## Ge in place of one Ti atom 3.8 Å below the Si/Ti-terminated Ti5Si3(0001) surface
r2SCAN+rVV10 on rescaled rev-vdW-DF2 geometries results
remark: the same calculation in rev-vdW-DF2 missed its lab check on pure metals; the slab may have a lower magnetic state
reaction energy ΔE for host + Ge(s) → Ge-substituted host + Ti(s): 2.23 eV

## Al/Co-terminated CoAl(110) with one Al atom 2.1 Å below the surface replaced by Pd
r2SCAN+rVV10 on rescaled rev-vdW-DF2 geometries results
remark: the same calculation in rev-vdW-DF2 missed its lab check on pure metals; the slab may have a lower magnetic state; magnetic, but relaxed without spin
reaction energy ΔE for host + Pd(s) → Pd-substituted host + Al(s): 2.42 eV
seg. energy (ref. like site at depth 4.1 Å, negative favors this site): -0.11 eV

## Si/Ti-terminated TiSi(210) with one Si atom 0.7 Å below the surface replaced by Sn, in the b < c < a setting
rev-vdW-DF2 results
remark: this method missed its lab check on pure metals
E_f(Sn_Si) with μ_Sn from solid α-Sn and μ_Si from solid Si: 0.87 eV
seg. energy (ref. like site at depth 5.0 Å, negative favors this site): -1.02 eV

## single Rh_Al defect 2.8 Å beneath the Al-terminated RuAl(100) surface
rev-vdW-DF2 results
remark: this method missed its lab check on pure metals
reaction energy ΔE for host + Rh(s) → Rh-substituted host + Al(s): 1.99 eV
seg. energy (ref. like site at depth 5.8 Å, negative favors this site): -0.20 eV

## Re substituted at the Ta position in non-crystalline Ta₅₀C₂₅N₂₅, unweighted average over sites
RPBE on r2SCAN geometries results
remark: not checked against measurements; a learned potential made the glass
site-substitution energy against elemental bulk Re and Ta: 1.44 eV

## single Ag dopant replacing a host atom 1.4 Å under the Mo(100) surface
RPBE on rescaled rev-vdW-DF2 geometries results
remark: the same calculation in rev-vdW-DF2 missed its lab check on pure metals; run without spin, though it may be magnetic
reaction energy ΔE for host + Ag(s) → Ag-substituted host + Mo(s): 1.51 eV
seg. energy (ref. like site at depth 4.6 Å, negative favors this site): -0.61 eV

## Nb in place of one Al atom in the top plane of the Al(111) surface
rev-vdW-DF2 results
remark: this method missed its lab check on pure metals
reaction energy ΔE for host + Nb(s) → Nb-substituted host + Al(s): -0.31 eV
seg. energy (ref. like site at depth 4.7 Å, negative favors this site): 0.83 eV

## Ir_Si defect in the topmost plane of the Si-terminated (111) surface of NiSi₂, Ir shifts off the site during geometry optimization
rev-vdW-DF2 results
remark: this method missed its lab check on pure metals
reaction energy ΔE for host + Ir(s) → Ir-substituted host + Si(s): 0.78 eV
seg. energy (ref. like site at depth 4.6 Å, negative favors this site): 0.88 eV

## one Rh atom in Ru(10-11) (substitutional site, top surface layer)
RPBE on rescaled rev-vdW-DF2 geometries results
remark: the same calculation in rev-vdW-DF2 missed its lab check on pure metals
reaction energy ΔE for host + Rh(s) → Rh-substituted host + Ru(s): -0.44 eV
seg. energy (ref. like site at depth 4.4 Å, negative favors this site): -0.42 eV

## Na on Hf's site in amorphous Hf41Si11N48, mean over sites
r2SCAN results
remark: not checked against measurements; a learned potential made the glass
site-substitution energy against elemental bulk Na and Hf: 2.02 eV

## Co/Si-terminated CoSi₂(110) with one Co atom 1.9 Å below the surface replaced by Rh
r2SCAN+rVV10 on rescaled rev-vdW-DF2 geometries results
remark: the same calculation in rev-vdW-DF2 missed its lab check on pure metals
E_f(Rh_Co) vs. solid Rh and FM bulk Co: -0.06 eV
seg. energy (ref. like site at depth 3.8 Å, negative favors this site): 0.11 eV

## H in place of one Mo atom 4.6 Å below the Si-terminated hexagonal MoSi2(10-11) surface, H sits at the side of the vacancy, whose formation is included
BEEF-vdW on rescaled rev-vdW-DF2 geometries results
remark: the same calculation in rev-vdW-DF2 missed its lab check on pure metals
substitutional energy of H in place of Mo (H from ½ H₂ gas, Mo to bulk Mo): 3.78 eV

## Ag in place of one Ti atom in the top plane of the Si/Ti-terminated C54-TiSi2(131) surface, axes a < b < c
rev-vdW-DF2 results
remark: this method missed its lab check on pure metals
reaction energy ΔE for host + Ag(s) → Ag-substituted host + Ti(s): 0.98 eV
seg. energy (ref. like site at depth 4.6 Å, negative favors this site): -2.03 eV

## substitutional In replacing one N atom at a depth of 4.3 Å beneath the TiN(100) surface
rev-vdW-DF2 results
remark: this method missed its lab check on pure metals; run without spin, though it may be magnetic
N→In substitution energy, In from gaseous InH₃ minus 3/2 H₂, N to gaseous NH₃ minus 3/2 H₂: 8.56 eV

## one Nb atom in Rh(110) (substitutional site, top surface layer)
RPBE on rescaled rev-vdW-DF2 geometries results
remark: the same calculation in rev-vdW-DF2 missed its lab check on pure metals
reaction energy ΔE for host + Nb(s) → Nb-substituted host + Rh(s): -1.54 eV
seg. energy (ref. like site at depth 5.2 Å, negative favors this site): 0.34 eV

## Sn substituted at the W position in non-crystalline Ru₄₆W₂₈N₂₆, unweighted average over sites
PBEsol on r2SCAN geometries results
remark: not checked against measurements; a learned potential made the glass; only 2 sites gave a value
site-substitution energy against elemental bulk Sn and W: 1.73 eV

## Mo_Ta in ε-TaN(10-11) (N termination, site depth 3.3 Å)
rev-vdW-DF2 results
remark: this method missed its lab check on pure metals
reaction energy ΔE for host + Mo(s) → Mo-substituted host + Ta(s): 1.23 eV

## Re on Zr's site in amorphous Zr41Si11N48, mean over sites
PBEsol on r2SCAN geometries results
remark: not checked against measurements; a learned potential made the glass
site-substitution energy against elemental bulk Re and Zr: 3.83 eV

## V on Ti's site in amorphous Ti35Al15N50, mean over sites
PBEsol on r2SCAN geometries results
remark: not checked against measurements; a learned potential made the glass
site-substitution energy against elemental bulk V and Ti: 1.20 eV

## Au substituted at the W position in non-crystalline Ru₄₆W₂₈N₂₆, unweighted average over sites
RPBE on r2SCAN geometries results
remark: not checked against measurements; a learned potential made the glass; only 2 sites gave a value
site-substitution energy against elemental bulk Au and W: 1.94 eV

## substitutional Nb at the Ni site 1.4 Å below the Al-terminated NiAl(100) surface
rev-vdW-DF2 results
remark: this method missed its lab check on pure metals; the clean slab may be magnetic; metastable, as a structure with a displaced host atom lies lower
E_f(Nb_Ni) vs. solid Nb and FM bulk Ni: 1.55 eV

## Ni(111) (FM state) with Nb on one Ni site 4.0 Å deep
r2SCAN+rVV10 on rescaled rev-vdW-DF2 geometries results
remark: the same calculation in rev-vdW-DF2 missed its lab check on pure metals
E_f(Nb_Ni) vs. solid Nb and FM bulk Ni: -0.30 eV

## single Rh_Si defect 1.9 Å beneath the Si-terminated NbSi₂(10-12) surface
BEEF-vdW on rescaled rev-vdW-DF2 geometries results
remark: the same calculation in rev-vdW-DF2 missed its lab check on pure metals
reaction energy ΔE for host + Rh(s) → Rh-substituted host + Si(s): 0.91 eV
seg. energy (ref. like site at depth 4.1 Å, negative favors this site): -0.48 eV

## Pd substituted at the W position in non-crystalline Ni₅₅W₄₅, unweighted average over sites
r2SCAN results
remark: not checked against measurements; a learned potential made the glass; only 1 site gave a value
site-substitution energy against elemental bulk Pd and W: 0.35 eV

## Pd_Si defect in the topmost plane of the Si-terminated (011) surface of PtSi, indexed with b < a < c
BEEF-vdW on rescaled rev-vdW-DF2 geometries results
remark: the same calculation in rev-vdW-DF2 missed its lab check on pure metals
reaction energy ΔE for host + Pd(s) → Pd-substituted host + Si(s): 0.49 eV
seg. energy (ref. like site at depth 5.1 Å, negative favors this site): -0.34 eV

## P substituted at the W position in non-crystalline Ru₄₆W₂₈N₂₆, unweighted average over sites
r2SCAN results
remark: not checked against measurements; a learned potential made the glass; only 2 sites gave a value
site-substitution energy against elemental bulk P and W: 1.08 eV

## Nb in place of one Al atom 4.7 Å below the Al-terminated θ-CuAl2(001) surface
rev-vdW-DF2 results
remark: this method missed its lab check on pure metals
reaction energy ΔE for host + Nb(s) → Nb-substituted host + Al(s): 0.25 eV

## Li substituted at the W position in non-crystalline W₃₆Si₁₄N₅₀, unweighted average over sites
PBEsol on r2SCAN geometries results
remark: not checked against measurements; a learned potential made the glass; the glass settled further at some sites
site-substitution energy against elemental bulk Li and W: -0.94 eV

## Nb substituted at the Ti position in non-crystalline Ti₃₅Al₁₅N₅₀, unweighted average over sites
PBEsol on r2SCAN geometries results
remark: not checked against measurements; a learned potential made the glass
site-substitution energy against elemental bulk Nb and Ti: 1.18 eV

## In substituted at the Nb position in non-crystalline Ni₆₀Nb₄₀, unweighted average over sites
RPBE on r2SCAN geometries results
remark: not checked against measurements; a learned potential made the glass; only 2 sites gave a value
site-substitution energy against elemental bulk In and Nb: 0.32 eV

## Pt substituted at the W position in non-crystalline Ni₅₅W₄₅, unweighted average over sites
r2SCAN results
remark: not checked against measurements; a learned potential made the glass; only 1 site gave a value
site-substitution energy against elemental bulk Pt and W: -0.30 eV

## substitutional H at the Ir site 0.6 Å below the Si-terminated IrSi(011) surface, lattice parameters b < a < c, off-centre H in the vacancy, with vacancy formation
BEEF-vdW on rescaled rev-vdW-DF2 geometries results
remark: the same calculation in rev-vdW-DF2 missed its lab check on pure metals; metastable, as the impurity lies lower away from the site
substitutional energy of H in place of Ir (H from ½ H₂ gas, Ir to bulk Ir): 1.99 eV
seg. energy (ref. like site at depth 3.5 Å, negative favors this site): 0.10 eV